Simulation summary

Calculations on an O atom (bonded to 2 Ga and 1 Zn; 3.00 Å from the defect) at interstitial H (charge -1; as H on metal; nearest metals Ga at 1.6 Å, Zn at 2.1 Å, Ga at 2.3 Å, Ga at 2.9 Å and Ga at 3.1 Å) in amorphous Ga-Zn mixed oxide with a molar Ga-to-Zn ratio of 2:1 with HSE06 on r²SCAN geometries (remark: such values missed their lab check; a learned potential made the glass; usually not the lowest form at this charge; includes a lasting rearrangement of the glass) yield a ¹⁷O quadrupole coupling constant (C_Q) of 4.63 MHz.

Calculations on a Zn atom (bonded to 4 O; 2.50 Å from the defect) at interstitial H (charge -1; as a hydroxyl; nearest metals Ga at 2.4 Å, Zn at 2.5 Å, Zn at 2.5 Å, Zn at 2.7 Å and Zn at 2.7 Å) in amorphous Ga-Zn oxide (Ga:Zn = 1:2) with DFT (r2SCAN) (remark: such values missed their lab check; a learned potential made the glass; metals trap two of the electrons, and in HSE06 such forms are almost never as stable as charge +1; includes a lasting rearrangement of the glass) yield a ⁶⁷Zn quadrupole coupling constant (C_Q) of 14.9 MHz and a η (EFG) of 0.03.

With DFT (r2SCAN), we obtain for a Ta_Hf-Sn_Hf pair in monoclinic HfO2 (charge -1, atom: O with 1 Ta at 1.90 Å, 1 Hf at 2.14 Å and 1 Sn at 2.32 Å, 1.9 Å from the defect) a ground-state partial charge on oxygen from Bader analysis of -1.23 e and a shift in the QTAIM atomic charge of O from its value in the defect-free crystal of 0.06 e.

Calculations on a Cl atom (bonded to Si; Cl-Si 2.03 Å) of intact adsorbed Si2Cl6 on clean GaN(10-10) slab (surface concentration Γ = 1.01 nm⁻²) with r²SCAN+rVV10 (remark: partly dissociated, with a bond stretched by over 18%; at best metastable, as a reacted form is lower) yield a vertical offset Δz from the highest non-H atom of the pre-adsorption surface of 4.9 Å.

Calculations on the band of the Si-O stretch of OH bonded to Si (mixed with the motion of the slab's own bonds; the higher in wavenumber of 2 such; 2 modes per cell) at the reacting site after the step Ru(chd)(CO)3 → Ru(chd)(CO)2* + CO (chd = 1,3-cyclohexadiene) on α-cristobalite SiO2(101) with 4.9 single silanols per nm² (1.6 nm² cell) with rev-vdW-DF2 (remark: the product may have lower forms) yield a mean bond distance of the stretching bonds of 1.633 Å.

With ωB97M-V/SMD//B3LYP-D4 with no outer waters, we obtain for the [Fe(C3H4N2)2(OH)(H2O)3]²⁺ complex in water (octahedral, sextet, ligand bound by 2 ring N, protonated at ring N ×2; ligand, in any protonation state: imidazole) an energy of the highest occupied molecular orbital of -9.470 eV, an E(LUMO) (may correspond to a diffuse state) of -1.288 eV, a Gibbs energy of solvation in a continuum solvent of -762.6 kJ mol⁻¹ and a molecular dipole moment referenced to the center of mass of 7.24 D.

With transition-state theory with Eckart tunneling on ωB97M-V//ωB97X-D3(BJ), we obtain for the gas-phase abstraction Rh(EtCp)(CO)2 + H → Rh(cyclo[C(CHCH3)CHCHCHCH])(CO)2 + H2 (remark: not checked against measurements) a log10 k at 100 °C (high-pressure limit, k in cm³ molecule⁻¹ s⁻¹) of -14.1, a log10 k at 200 °C (high-pressure limit, k in cm³ molecule⁻¹ s⁻¹) of -13.5, a log10 k at 300 °C (high-pressure limit, k in cm³ molecule⁻¹ s⁻¹) of -13.0 and a log10 k at 400 °C (high-pressure limit, k in cm³ molecule⁻¹ s⁻¹) of -12.6.

With LAK ΔSCF on r²SCAN geometries, we obtain for an Al atom (bonded to 4 O at 1.74 to 1.84 Å; 2.0 Å from the defect's centre; 4.0 Å into the amorphous Al2O3 from the electrode's outer plane) at an O vacancy (2.0 Å into the amorphous Al2O3 from the electrode's outer plane) in a stack of sandwich of non-crystalline Al2O3 between TaN(001) slabs (oxygen content raised by 4.8 atoms per nm²) (remark: atoms' shifts narrowly missed their lab check; one small model of the interface; the stack has a lower, rebuilt form; includes a wider rearrangement of the stack; the oxide's binding energies are probably too high) a Fermi-level-referenced Al 2p binding energy (calibrated with one measured line) of 75.57 eV.

With r²SCAN ΔSCF on HSE06 geometries, we obtain for the mean line of the regular Ge atoms inside the amorphous GeO2 in a stack of GeO2/Ge(001) interface (remark: one small model of the interface; includes this model's interface dipole) a difference of the Ge 2p binding energy from that of gaseous GeH4 (the solid's counted from the valence band maximum of Ge, and the gas's from the vacuum level) of -5.12 eV.

Calculations on an O_i-O_i pair in zinc-blende Si0.5Ge0.5 [No. 216] (an ordered alloy, charge 0, Cs symmetry, local vibrational mode: the 3rd highest of 7, shared by the defect's O and O) with DFT (r2SCAN) yield a fraction of the mode's kinetic energy on one of the two O atoms of the defect of 0.43, a kinetic energy distribution (KED) fraction for one silicon atom 1.61 Å from the defect's oxygen of 0.27, a proportion of the vibrational mode's kinetic energy carried by the other atom of the defect's O pair of 0.19, a kinetic energy distribution (KED) fraction for one germanium atom 1.81 Å from the defect's oxygen of 0.09 and an angle of the mode eigenvector to a ⟨110⟩ axis at one of the defect's two oxygen atoms of 13 deg.

With RPBE//r²SCAN+rVV10, we obtain for the reaction In(PEt3)* + PEt3(g) → In(PEt3)2* at a top In atom (originally bonded to 6 F) on (01-12)-oriented InF3 surface (lateral cell area of 1.17 nm²) (remark: not checked against measurements; a state may be metastable; crowded by its periodic images) an energy change on ligand uptake of 0.21 eV.

Calculations on the S_i defect in Co [No. 225] (ferromagnetic, p(S2) = 1 bar, assuming no compound formation) with RPBE (remark: not checked against measurements) yield a log₁₀ c_eq (dissolved S atoms per host atom, T = 100 °C) of -24.6, a log₁₀ c_eq (dissolved S atoms per host atom, T = 400 °C) of -16.0 and a log₁₀ c_eq (dissolved S atoms per host atom, T = 800 °C) of -11.9.

With DFT (PBEsol), we obtain for substitutional Y on the Ta site at the 1/2⟨111⟩ screw dislocation in Ta [No. 229] (dislocation with b = 1/2⟨111⟩ lying along ⟨111⟩, defect–image distance 8.5 Å along the line) (remark: the same calculation in r2SCAN missed its lab check) a binding energy to the dislocation (positive = attractive) of 0.42 eV.

Calculations on the aqueous cleavage of the Ge-Si bond of Ge(OH)2-Si on an edge of a ten-atom cage cut from silicon and capped with H, as on a (100) face, with Si elsewhere (a cluster model of SiGe) by F⁻ (3 further explicit waters, etchant at 1 mol/L, associative path) with ωB97M-V/C-PCM//B3LYP-D4 (remark: this method missed its lab check; ωB97M-V's barriers for Ge and SiGe are far above those from measured etch rates) yield a Gibbs free energy of activation ΔG‡ at 25 °C for the greatest climb from the reactants or any previously reached minimum of 106.4 kJ mol⁻¹ and a log10 of the reaction rate per bond in 1/s from the Eyring equation at 25 °C with 1 M etchant of -5.8.

Calculations on the reaction HBr(g) → HBr(surface, split or whole) on HBr-covered Si(111)-(2×2) adatom–rest-atom reconstruction (5.9 HBr per nm², starting from the bare surface) (lateral cell area of 1.53 nm²) with rev-vdW-DF2//r²SCAN+rVV10 (remark: r2SCAN+rVV10 missed its lab check on metals; a rebuilt layer, which a real surface needn't reach) yield an average reaction energy from zero to this coverage of -2.13 eV and a mean reaction energy between 3.9 nm⁻² and this coverage of -1.21 eV.

With rev-vdW-DF2, we obtain for the Nb_Cu defect 3.5 Å beneath the Al-terminated (001) surface of θ-CuAl2 (remark: a whole plane shifted sideways, so it may depend on the slab's size) a vertical position of Nb above the clean surface's outermost atoms of -3.07 Å, a Δr(Nb) relative to the lattice site of 0.49 Å, a distance from the niobium atom to its nearest aluminum neighbor of 2.59 Å, a distance from the niobium atom to its nearest copper neighbor of 2.80 Å, a net charge on niobium (Bader partitioning) of -0.71 e and a maximal displacement magnitude among host atoms of 1.20 Å.

With DFT (PBEsol), we obtain for the band of the bend of OH bonded to two Zn (mixed with the bend of OH bonded to Ga and In; the lower in wavenumber of 2 such; one mode per cell) at the reacting site after the step O-H* + O-WF5* → (O)2WF4* + HF (earlier: WF6 binds at O-H and loses F as HF) on amorphous InGaZnO4 slab bearing 6.9 OH per square nanometer of surface (lateral cell size 1.2 nm²) (remark: such values missed their lab check in r2SCAN+rVV10; one small patch, and a learned potential made the glass; the product may have lower forms) an ω_harm of 734 cm⁻¹.

With HSE06+D3(BJ), we obtain for Mo on Si's site near the interface of amorphous SiO2 on monolayer MoS2 (3.1 Å into the amorphous SiO2 from interface 2, at a site bonded to 4 O, Fermi level at the VBM of monolayer MoS2, against bcc Mo and Si) (remark: one site in one model; includes a wider rearrangement of the stack; the defect moves or rebonds away from this site; not converged with the cell's size; a hybrid's energy for a metal is a doubtful reference; not checked against measurements) an E^f (q = -1) of 7.17 eV.

Calculations on gaseous MoSF (name: fluorosulfidomolybdenum) with binary-encounter-Bethe (BEB) theory on G0W0 levels//ωB97X-D3(BJ) (remark: not checked against measurements) yield an electron-impact total ionization cross section (TICS) at 10 eV of 0.128 Å², an electron-impact total ionization cross section (TICS) at 12 eV of 0.872 Å², an electron-impact total ionization cross section (TICS) at 15 eV of 2.40 Å², an electron-impact total ionization cross section (TICS) at 20 eV of 4.73 Å², an electron-impact total ionization cross section (TICS) at 30 eV of 7.71 Å² and an electron-impact total ionization cross section (TICS) at 50 eV of 9.85 Å².

Calculations on an adsorbed H atom on the Si-terminated NbSi2(10-12) surface precovered with 7.8 F atoms/nm² (simulation cell of 1.53 nm² in the surface plane) with rev-vdW-DF2 (remark: the surface itself rearranges; the layer has a lower arrangement that the search missed) yield a net atoms-in-molecules (AIM) charge of the adsorbate of -0.58 e, a Δφ on adsorption of 0.01 eV and a highest harmonic vibrational frequency of the adsorbate of 1513 cm⁻¹.

With hybrid DFT (HSE06), we obtain for N on C's site with added H near the interface of nitrided SiO2 on the polar faces of 4H-SiC (6.4 Å into the 4H-SiC from interface 1, the Si face, (0001), of 4H-SiC against nitrided SiO2) (remark: one site in one model; not checked against measurements) an energy released on binding a free H atom with the Fermi level in the middle of the 4H-SiC band gap of 0.48 eV and an E_b vs. free H atom (E_F = E_c of 4H-SiC, > 0 if bound) of 2.05 eV.

With DFT (r2SCAN), we obtain for an As dangling bond (backed by two Ga) with added F near the interface of Al2O3 on As-terminated GaAs(001) (0.7 Å into the GaAs from interface 1, the upper As-terminated (001) face of GaAs against Al2O3) (remark: one site in one model; shallow levels aren't counted; a lower structure may be missing; the passivant doesn't stay bonded at the defect; the defect moves or rebonds away from this site) a defect charge q stable over the whole GaAs bandgap of 0.00 e.

With DFT (r2SCAN), we obtain for an O atom (bonded to 3 Ga and 1 Zn; to 3 Ga without the defect; 3.04 Å from the defect) at interstitial H (charge -1; as H on metal; nearest metals Ga at 1.5 Å, Ga at 2.6 Å, Ga at 2.6 Å, In at 2.9 Å and Zn at 3.2 Å) in amorphous oxide with a metal composition of In:Ga:Zn = 1:4:1 (remark: such values missed their lab check; a learned potential made the glass; usually not the lowest form at this charge; includes a lasting rearrangement of the glass) a ¹⁷O quadrupole coupling constant (C_Q) of 4.47 MHz and a η (EFG) of 0.33.

Calculations on a Vac_Zr-N_i pair in ZrSi2 [No. 63] with LAK + defect scattering theory (remark: not checked against measurements) yield a direction-averaged residual resistivity per atomic percent in the dilute limit of 81.8 μΩ cm per at.%.